According to MACE-MPA-0 (machine-learned potential), the Mg(Al) defect (site 2 of 4) in InAl2Sb3 (indium aluminum antimonide) (P1, triclinic) (1 out of 8) has a ΔE_sub of -0.18 eV. At the GGA-PBE level, Cd substituting for In (site 2 of 3) in In3GaP2As2 (P1) (1 in 12) shows a ΔE_sub of 0.78 eV. At the LAK level, Hf substituting for V in A15 V3Si (Pm-3n) (1 in 24) (remark: doubtful: it includes the strain energy of another functional's geometry) shows a ΔE_sub of 1.30 eV. At the PET-OMat-S (machine-learned potential) level, the Si(N) defect (site 1 of 4) in ordered Ga0.75Al0.25N (P3m1, trigonal) (1 out of 16) shows a ΔE_sub of 6.92 eV. According to LDA, Sn substituting for Ti in ZrTi2N3 (I4/mmm) (1 in 10) (remark: doubtful: it includes the strain energy of another functional's geometry) has a ΔE_sub of 6.67 eV. At the LDA level, Br substituting for S in Mg2SSe (C2/m) (under -2.4% of biaxial strain in the (11-20) plane ({110} on the underlying cubic axes), 1 in 9) (remark: doubtful) shows a ΔE_sub of 1.46 eV. At the GGA-PBEsol level, Sc substituting for Ti (site 1 of 3) in WTi3Si4 (Pmm2) (1 in 12) shows a ΔE_sub of 0.50 eV. At the GGA-PBEsol level, the Tl(Pb) defect in a sheet of PbI2 (lead diiodide) (1 out of 12) shows a ΔE_sub of 1.12 eV. At the MACE-MPA-0 (machine-learned potential) level, Bi substituting for Se (site 1 of 2) in NbSeTe (P-6m2) (1 in 12) (remark: doubtful: it includes the strain energy of another functional's geometry) shows a ΔE_sub of 1.65 eV. According to optB86b-vdW, Sb substituting for Si (site 2 of 2) in V6Ni16Si7 (Fm-3m) (1 in 7) (remark: doubtful: it includes the strain energy of another functional's geometry) has a ΔE_sub of 2.71 eV. According to PBEsol+D3, Li substituting for Zn in BeZnO2 (P3m1) (1 in 9) (remark: doubtful: it includes the strain energy of another functional's geometry) has a ΔE_sub of -0.09 eV. According to PET-OMAD-S (machine-learned potential), the Al(B) defect in ScRh3B (scandium rhodium boride) (R-3m, rhombohedral) (1 out of 7) has a ΔE_sub of 3.01 eV. According to r²SCAN, the Fe(Ta) defect in a sheet of TaS2 (tantalum(IV) sulfide) (1 out of 12) (remark: doubtful: it includes the strain energy of another functional's geometry) has a ΔE_sub of 2.21 eV. At the LDA level, In substituting for Cd in cubic perovskite CsCdF3 (Pm-3m) (1 in 8) shows a ΔE_sub of 0.47 eV. At the GGA-PBEsol level, the Ga(Sn) defect in ordered Sn0.25Si0.25Ge0.5 (R3m, rhombohedral) (1 out of 7) shows a ΔE_sub of -0.14 eV. According to PET-OMAD-S (machine-learned potential), Sb substituting for Ge in Si2CGe (P3m1) (1 in 9) has a ΔE_sub of 1.44 eV. According to SevenNet-0 (machine-learned potential), the Sn(Ga) defect (site 2 of 2) in InGa2AlO6 (indium gallium aluminum oxide) (R3, rhombohedral) (1 out of 8) has a ΔE_sub of 1.38 eV. According to LDA, the Bi(Zn) defect (site 3 of 3) in ordered Mg0.4Zn0.6Te (Cm, monoclinic) (1 out of 9) (remark: doubtful: it includes the strain energy of another functional's geometry) has a ΔE_sub of 2.17 eV. According to AM05, the Sc(Hf) defect in ordered Hf0.25Ti0.75Si (Pm, monoclinic) (1 out of 4) (remark: doubtful: it includes the strain energy of another functional's geometry) has a ΔE_sub of 0.13 eV. According to PBE+D3(BJ), the Al(Mo) defect in ordered W0.5Mo0.5Se2 (P-6m2, hexagonal) (1 out of 4) has a ΔE_sub of 2.91 eV. According to GGA-PBEsol, the O(N) defect (site 3 of 5) in ordered Sc0.75In0.25N (Pmmm, orthorhombic) (1 out of 16) has a ΔE_sub of -2.87 eV. At the MACE-MPA-0 (machine-learned potential) level, the Sb(Si) defect (site 2 of 5) in SiC (silicon carbide) (P3m1, trigonal) (1 out of 20) shows a ΔE_sub of 3.66 eV. According to revPBE, O substituting for N in CuAu-ordered GaAlN2 (P-4m2) (1 in 16) (remark: doubtful: it includes the strain energy of another functional's geometry) has a ΔE_sub of -0.50 eV. According to PET-OMat-S (machine-learned potential), the Cu(Ti) defect in HfZr2TiO8 (hafnium zirconium titanium oxide) (Pm, monoclinic) (1 out of 4) has a ΔE_sub of 8.67 eV. At the r²SCAN level, the Bi(Mg) defect in normal spinel magnesium gallate (1 out of 4) (remark: doubtful: it includes the strain energy of another functional's geometry) shows a ΔE_sub of 7.72 eV. According to r2SCAN+rVV10, the Sb(Mg) defect in rock-salt magnesia (1 out of 16) (remark: doubtful: it includes the strain energy of another functional's geometry) has a ΔE_sub of 9.87 eV. At the GGA-PBE level, the Ga(In) defect (next to 3 N and 1 P) in In2PN (P3m1, trigonal) (1 out of 18) shows a ΔE_sub of 0.09 eV. At the LDA level, the Cd(Al) defect (next to 3 As and 1 Sb) in ordered AlAs0.5Sb0.5 (R3m, rhombohedral) (1 out of 14) shows a ΔE_sub of 0.80 eV. According to PBEsol+D3, the Cl(Se) defect in Li3PSeS3 (Cm, monoclinic) (1 out of 8) (remark: doubtful: it includes the strain energy of another functional's geometry) has a ΔE_sub of -0.61 eV. According to rSCAN, the Li(Fe) defect in FeCu2GeS4 (Fmm2, orthorhombic) (1 out of 4) (remark: doubtful: it includes the strain energy of another functional's geometry) has a ΔE_sub of -1.41 eV. At the LAK level, the Ce(La) defect in tetragonal lanthanum dicarbide (1 out of 8) (remark: doubtful: it includes the strain energy of another functional's geometry) shows a ΔE_sub of 0.26 eV. At the MACE-MPA-0 (machine-learned potential) level, Zn substituting for Al in Ag6AlBi (Pmm2) (1 in 4) shows a ΔE_sub of 0.09 eV.